Relaxed structures from a DFT study of the gas-phase reaction Hf(CH3O)(MeCp)2(CH3) + cyclo[CH2SiH2CH2SiH2] → Hf(CH2SiH2CH2SiH2OCH3)(MeCp)2(CH3); second reactant: a molecular model of a carbosilane ring of two Si, surface modeled: a low-k organosilicate

They can include metastable forms and fragments. Learned potentials proposed many of the starting structures.

A free molecule (16 C, 28 H, 1 Hf, 1 O and 2 Si atoms, singlet), relaxed in ωB97X-D3(BJ):
48
pbc="F F F"
Hf -0.084 0.349 1.322
C 1 -1.181 0.065
H 1.67 -1.743 0.739
H 1.636 -0.627 -0.644
Si -0.047 -2.386 -0.85
H -0.439 -3.507 0.057
H -1.333 -1.788 -1.324
C 0.789 -3.141 -2.36
H 0.045 -3.701 -2.95
H 1.553 -3.86 -2.017
Si 1.63 -1.888 -3.423
H 1.897 -2.383 -4.806
H 2.942 -1.473 -2.847
O 0.647 -0.558 -3.52
C 1.002 0.543 -4.336
H 0.908 0.291 -5.407
H 2.038 0.876 -4.143
H 0.324 1.381 -4.11
C 1.773 1.12 2.356
H 2.335 0.281 2.804
H 1.551 1.829 3.173
H 2.459 1.632 1.661
C 1.814 2.191 -1.121
H 2.158 1.24 -1.553
H 1.803 2.939 -1.93
H 2.552 2.516 -0.374
C 0.446 2.054 -0.515
C -0.6 1.223 -0.99
H -0.524 0.532 -1.829
C -1.739 1.421 -0.172
H -2.702 0.93 -0.299
C -1.402 2.386 0.816
H -2.057 2.771 1.597
C -0.056 2.77 0.603
H 0.51 3.482 1.203
C -3.64 0.197 2.169
H -3.698 1.294 2.111
H -3.984 -0.221 1.213
H -4.351 -0.128 2.946
C -2.26 -0.287 2.515
C -1.376 0.282 3.471
H -1.542 1.213 4.015
C -0.271 -0.595 3.639
H 0.568 -0.439 4.314
C -0.441 -1.681 2.755
H 0.24 -2.52 2.621
C -1.661 -1.482 2.051
H -2.087 -2.153 1.304
